First-principles data

When polar orthorhombic (Pca21) ZrO2 with Sc on 6.25% of the cation sites and compensating vacancies on 1.56% of the O sites (clamped to the polar phase's (111) plane at -3% biaxial strain, in its own lowest orientation, one quasi-random Zr30Sc2O63 cell) is calculated with HSE06 on r²SCAN+rVV10 geometries (remark: not checked against measurements), the energy relative to the polar Pca21 film is -1.6 meV per formula unit.

We ran r²SCAN+rVV10 on single Co atom on S-deficient freestanding monolayer 1T-HfS₂, with a closest pair of S atoms removed from the top and bottom surfaces (transition state for permeation through the layer) and found that its distance from the sheet's mid-plane is 0.43 Å, its Bader charge of Co is -0.57 e, its shortest Co-Hf distance is 2.34 Å, its shortest Co-S distance is 2.44 Å and its deformation energy of the sheet is 0.32 eV.